Simulation summary

| Crystal | Symmetry | System | Functional | Remark | Result |
|---|---|---|---|---|---|
| bare TiN(100) | - | TiI4 adsorbed, 1.16 nm² cell | r2SCAN+rVV10 | - | Δμz of the cell on adsorption, with z along the outward normal and positive meaning positive end outward -1.04 e Å; work function change upon adsorption 1.58 eV; ΔZPE for adsorption 0.02 eV; harmonic adsorption entropy at 250 °C and 1 bar -203 J/(mol K) |
| the reaction Al(CH3)Cl2* → Al(CH3)Cl* + Cl* on Al-terminated θ-CuAl2(001) | - | - | rev-vdW-DF2 | this method missed its lab check | reaction barrier measured from the adsorbed reactant 0.30 eV; Ea,app (from the gas-phase reactant) -1.34 eV |
| a free-standing (010) film of 6 cation layers cut from monoclinic (P21/c) ZrO2 | - | with 1 × (O replaced by NH) on each face per 27 Å² cell | one-shot HSE06 on r2SCAN+rVV10 orbitals and geometries | not checked against measurements | surface formation energy (mean of both faces, relative to the crystal and free NH3 and H2O at 0 K) 1.98 J/m^2; energy with respect to the bulk monoclinic (P21/c) phase and isolated NH3 and H2O molecules at 0 K 551.2 meV per cation; energy of reaction of the bare film with NH3 to release H2O, per O replaced by NH (exothermic if negative) 1.141 eV |
| amorphous SiO2 (4.1 OH/nm²) | - | etch step (*O)3Si(OH) + HCl(g) → (*O)2SiCl(OH) + *OH (HCl breaking the Si-O back bond), site with one Si atom initially bonded to four O atoms (1.59, 1.61, 1.64, 1.65 Å), 1.45 nm² surface cell | r2SCAN+rVV10 | one patch of a glass that a learned potential made; one site of one small amorphous model; the surface is metastable, as it has a lower form | bond length of the newly formed Si–Cl bond in the product state 2.06 Å; bond length of the newly formed O–H bond in the product state 0.96 Å |
| sixth intermediate in the aqueous cleavage of the Si-N bond of Si(NH2)2(OH)-NHSiH3 (a cluster model of silicon nitride) by water (helped by H3PO4) | - | 3 further explicit waters, etchant at 1 mol/L, associative path; at this point: adduct | ωB97M-V/SMD//B3LYP-D4 | - | WBI of the Si–N bond to the leaving group 0.48; partial charge on the central Si from IAO population analysis 1.81 e; q_IAO(leaving N) -0.94 e |
| CaF2 | Fm-3m | Na on Ca's site, in its lowest form at each charge | DD-r2SCAN | the supercell may bias an open shell's anisotropy; not checked against measurements | minimum principal component of the elastic dipole tensor for q = 0 (positive = expansive) -1.4 eV; intermediate eigenvalue of the elastic dipole tensor in charge state 0 (positive for lattice expansion) 2.7 eV; largest eigenvalue of the defect force-dipole tensor at charge 0 (positive when the defect expands the lattice) 3.3 eV |
| gas-phase ion-pair formation e⁻ + Ir(Me-amd)(CO) → Ir(CO)⁺ + Me-amd⁻ + e⁻ | - | Me-amd: N,N'-dimethylacetamidinato | PBE0-D3(BJ)//ωB97X-D3(BJ) | not checked against measurements | 0 K thermochemical threshold energy 10.50 eV |
| diamond cubic elemental silicon | Fd-3m | As–vacancy pair (E center) (AsSi–VSi), total magnetic moment 1 μB for q = 0 and 0 μB for q = -1 | DD-r2SCAN | the spin is unsure; a lower electronic state was found; such values missed their lab check | Franck–Condon energy EFC in final charge state 0, from the ground-state geometry of initial charge state -1 0.30 eV; mean number of phonons emitted (Huang–Rhys factor) on relaxing in charge state 0 from the charge -1 geometry 18; effective vibrational energy ħΩ of the charge 0 state along the 0/-1 configuration coordinate 17 meV; Franck–Condon energy EFC in final charge state -1, from the ground-state geometry of initial charge state 0 0.28 eV; mean number of phonons emitted (Huang–Rhys factor) on relaxing in charge state -1 from the charge 0 geometry 18; effective vibrational energy ħΩ of the charge -1 state along the 0/-1 configuration coordinate 15 meV |
| Ruddlesden-Popper Sr4Ti3O10 with 1 Al for Ti and 1 Nb for Ti in 2 formula units | - | lowest arrangement found, stress-free, space group Cmmm, the ideal Ruddlesden-Popper cell's axes a ≤ b | GGA-PBEsol | the same calculation in r2SCAN+rVV10 missed its lab check; its symmetry isn't settled | soft-mode frequency (E ∥ a) 120 cm⁻¹; wavenumber of the soft transverse optical phonon polarised along b 120 cm⁻¹; frequency of the soft mode polarized along c 169 cm⁻¹; soft-mode fraction of the ionic dielectric constant along a 0.35; proportion of the ionic dielectric response along b arising from the soft phonon 0.35; ratio of the soft-mode dielectric strength to the ionic permittivity along c 0.34 |
| pair of neutral O and Cl atoms in vacuum | - | pair energy minus the sum of the isolated-atom energies, lowest state found | scalar-relativistic PBE0 | not checked against measurements | E_int at R = 1.4 Å -2.358 eV |
| gaseous Ta(O)Me2 | - | name: dimethyloxotantalum | ωB97M-V without VV10//ωB97X-D3(BJ) | not checked against measurements | electronic contribution to the mean static polarizability 11.3 Å^3 |
| O vacancy occupied by two H in amorphous In-Ga-Zn oxide with In:Ga:Zn = 2:1:1 | - | averaged across sites | HSE06 (relaxed in HSE06) | a learned potential made the glass; not checked against measurements | energy change per H on filling the vacancy from H2 gas (negative if energy is released), charge state 0 when empty and 0 when filled, EF = EC 0.24 eV; energy change per H on filling the vacancy from H2 gas (negative if energy is released), charge state +2 when empty and 0 when filled, EF = EC 0.13 eV |
| In-Zn-O in the amorphous phase (In:Zn at. ratio 1:3) | - | O atom (neighbours Zn at 1.99 Å (which has 3 O), Zn at 2.02 Å (4 O), In at 2.13 Å (6 O), In at 2.30 Å (6 O)), quenched sample no. 4, free of defects, convolved with a 1 eV broadening function, energies calibrated on the observed peak of ZnO | r2SCAN with a full core hole | such values missed their lab check; a learned potential made the glass | X-ray absorption onset E_onset at the O K edge (0.25 Mb criterion) 532.02 eV; intensity-weighted mean energy of the O K-edge absorption (528–548 eV) 538.22 eV; energy position of peak 1 of 2 in the O K-edge X-ray absorption near-edge structure 534.2 eV; O K-edge absorption peak energy (2nd of 2 peaks) 539.0 eV |
| the aqueous oxidation of the Si-Si bond of Si(GeH3)2(OH)-SiH3 (a cluster model of SiGe) by H2O2 | - | 3 further explicit waters, etchant at 1 mol/L, multistep oxidation | PBE0-D3(BJ)/SMD//B3LYP-D4 | this method missed its lab check | Gibbs energy of activation at 25 °C taken as the largest increase from the reactants or any preceding minimum 97.2 kJ/mol; base-10 logarithm of the per-bond Eyring rate in s⁻¹ at 25 °C and an etchant concentration of 1 mol L⁻¹ -4.2 |
| monoclinic HfO2(-111) hydroxylated to 2.3 bridged and 2.3 terminal OH groups/nm² | - | N atom (in C6H6N; bonded to H and C, and to Hf of the surface; accepting an H bond from O) of the adsorbed product of the step OH* + aniline → NHPh* + H2O, surface concentration Γ = 0.76 nm⁻² | r2SCAN ΔSCF on r2SCAN+rVV10 geometries | not checked against measurements; the product may have lower forms | N 1s binding energy minus that of N bonded to 2 H and C in gas-phase aniline -2.78 eV; initial-state part of the N 1s shift (relative to N bonded to 2 H and C in gaseous aniline) -0.68 eV; final-state (screening) part of the N 1s shift (relative to N bonded to 2 H and C in gaseous aniline) -2.10 eV |
| GaAs (F-43m) with C on 3.12% of the As sites (6.9×10²⁰ cm⁻³) | - | periodic array of neutral dopants, at the undoped r2SCAN lattice | r²SCAN | the same calculation in HSE06 missed its lab check | relative SOC shift of the hole optical mass in the pristine crystal under equivalent rigid-band hole doping 23 % |
| RuAl(110) surface carrying 16.0 adsorbed hydrogen atoms per nm², with no adsorbates beforehand | - | in-plane supercell area: 1.00 nm2 | r2SCAN+rVV10 | r2SCAN+rVV10's magnetism here may be an artefact | avg. Bader partial charge prior to modification, surface Ru binding 3 added H -1.83 e; final-state mean Bader charge of surface ruthenium bonded to 3 added H -1.26 e; pre-modification average Ru–Al back-bond distance (bonds that remain unbroken) at surface Ru sites that bind 3 added H 2.577 Å; ⟨d(Ru–Al)⟩ of the intact back bonds after modification for surface Ru bonded to 3 of the added H atoms 2.599 Å |
| substitutional Sn at a lattice site 1.9 Å below the ferromagnetic Co(0001) surface | - | - | rev-vdW-DF2 | this method missed its lab check on pure metals | substitution energy (Sn taken from solid α-Sn, Co returned to ferromagnetic solid Co) 0.98 eV; segregation energy ΔE_seg referenced to a like site 4.0 Å beneath the surface (negative values favour this site) 0.19 eV |
| the reaction CH3CHCH2* → CH3CHCH* + H* on Si-terminated MnP-type RhSi(011) (axes b < a < c) | - | - | optB88-vdW//rev-vdW-DF2 | the same calculation in rev-vdW-DF2 missed its lab check | reaction barrier measured from the adsorbed reactant 0.99 eV; Ea,app (from the gas-phase reactant) -0.03 eV |
| near-interface O vacancy with incorporated H in the HfO2/Si(001) stack | - | 0.3 Å into the amorphous HfO2 from interface 1, the upper (001) face of Si against HfO2 | HSE | one site in one model; shallow levels aren't counted; the passivant doesn't stay bonded at the defect; includes a wider rearrangement of the stack; its depth differs with its charge | equilibrium charge state at EF = E_VBM of Si 3 e; stable charge state at the Si CBM 1 e |
| grain-boundary Ni in bcc Mo, S3 (111)[1-10] symmetric tilt boundary | - | 0.69 nm² per solute atom | r²SCAN | only its sign was checked against measurements | Δ(2γ_int) per solute atom in the Rice-Wang model, solute at its most stable site on either fracture surface (negative = embrittling) 0.36 eV; change in work of separation per area, solute in the most favourable surface site on either side of the fracture 0.08 J/m^2 |
| cubic rhodium aluminide | Pm-3m | free-standing (110) nanofilm (thickness 0.63 nm), slab of 3 atomic layers, ordered H adlayer (8 atoms/nm²) on the top surface, 300 K, transport along [1-10] | RPBE on rescaled r2SCAN geometries | not checked against measurements | ballistic conductance per unit width at E − EF = -0.2 eV 4.77 G₀/nm; ballistic conductance per unit width at E − EF = -0.1 eV 5.16 G₀/nm; ballistic conductance per unit width at E − EF = +0.1 eV 4.41 G₀/nm; ballistic conductance per unit width at E − EF = +0.2 eV 4.03 G₀/nm |
| bare W(110) | - | reaction Mo(MeCp)(CO)2(NO) → O* + C8H7MoNO2* (Mo(MeCp)(CO)2(NO) = dicarbonyl(methylcyclopentadienyl)(nitrosyl)molybdenum) at a full inhibitor layer of acetic acid (bound by AcOH → C2H3O2* + ½ H2; 7.4 per nm²), less one molecule per cell,, 1.48 nm² cell, gas at 10 Pa | transition-state theory on r2SCAN+rVV10 | not checked against measurements; a product has no bond to the surface, and might desorb; its electronic state is in doubt; with estimated vibrations | log10 kr (reverse reaction, kr in s⁻¹) at 250 °C -11.1 |
| the gas-phase ion-pair formation e⁻ + Rh(SiH3)(CO)4 → Rh(CO)4⁺ + SiH3⁻ + e⁻ | - | - | r2SCAN-D4//ωB97X-D3(BJ) | not checked against measurements | 0 K thermochemical threshold energy 8.25 eV |
| gas-phase reaction MoOF3 + NH3 → MoOF2(NH2) + HF | - | - | ωB97M(2)//PBE0-D3(BJ) | not checked against measurements; the saddle lies below the separated products; the barrier from the reactants' complex may be much higher | one-step activation enthalpy at 298 K relative to the separated reactants 17.4 kJ/mol |
| dmbd adsorbed on Ru(0001) | - | dmbd: 2,3-dimethylbutadiene | r2SCAN+rVV10//rev-vdW-DF2 | the same calculation in rev-vdW-DF2 missed its lab check | surface binding energy of the adsorbate, Eb (negative if bound) -2.95 eV; formation energy relative to CH4(g) and H2(g) 3.56 eV |
| CH2NCH2 adsorbed on the Hf/N-terminated HfN(100) surface | - | - | rev-vdW-DF2 | the program warned about an electronic state | Bader charge on the adsorbate (net) -0.73 e; ΔΦ (after minus before adsorption) at one adsorbate per 1.03 nm² 0.11 eV; wavenumber of the stiffest harmonic adsorbate mode 3081 cm⁻¹ |
| SrSnO3 crystallized in a perovskite lattice | - | (110) film, +2% biaxial epitaxial strain, Pnma | GGA-PBEsol | not checked against measurements | strain energy E_strain relative to the zero-stress cell 35.8 meV per formula unit; mean biaxial stress (negative if compressive) 4.4 GPa |
| t-Hf0.5Zr0.5O2:Sr (P42/nmc) with 6.25% Sr on the cation sublattice and 3.12% charge-compensating V_O on the O sublattice | - | film constrained in plane to the (001) net of the polar phase, biaxially strained by 0%, own lowest-energy orientation, alloy modeled by one Hf15Zr15Sr2O62 SQS | LDA | the same calculation in r2SCAN+rVV10 missed its lab check; the tetragonal cell is distorted, and is tetragonal only on average | mean strain-clamped static permittivity, electronic plus ionic 30.5; strain-clamped static relative permittivity normal to the film, fourfold axis perpendicular to the film normal 33.6; minimum principal static dielectric constant (clamped, constant strain) 25.8; middle eigenvalue of the static dielectric tensor at fixed strain 29.0; largest principal static relative permittivity ε^S 36.6 |
| SiO2 on Si(001), model 2 | - | Si dangling bond (backed by three Si, a centre of the Pb family) near the interface, 1.1 Å into the Si from interface 1, total charge 0, reaction: Si• + H2 → Si-H + H | RPBE | one path at one site in one model; the released atom ends up bonded, not free; the same calculation in HSE06 missed its lab check | Ea,fwd 0.72 eV |
| amorphous indium gallium oxide (In:Ga = 3:1 in atomic ratio) with interstitial hydrogen | - | - | r²SCAN | a learned potential made the glass; probably too shallow; leaves out levels buried in the valence band; some of its traps are shallow in r2SCAN, and may ionise in a larger cell | σ_sites of the occupied KS H level, charge -1 0.22 eV |
| w-Al0.67Sc0.33N(0001) capacitor (Pt(111) electrodes, shorted, V = 0) | - | 8 cation planes thick, ordered alloy with zigzag chains of the rarer cation, fcc Pt strained to fit the film, abrupt single-domain model, with 1/3 N removed for each outermost cation at its top interface, polarized toward the top interface, planes counted from the interface that the polarization points away from | r2SCAN+rVV10 | not checked against measurements | local density of states at the Fermi energy in cation plane 1 0.022 per eV per cation; local density of states at the Fermi energy in cation plane 2 0.0051 per eV per cation; local density of states at the Fermi energy in cation plane 3 0.00052 per eV per cation; local density of states at the Fermi energy in cation plane 4 0.00014 per eV per cation; local density of states at the Fermi energy in cation plane 5 0.00012 per eV per cation; local density of states at the Fermi energy in cation plane 6 0.00048 per eV per cation |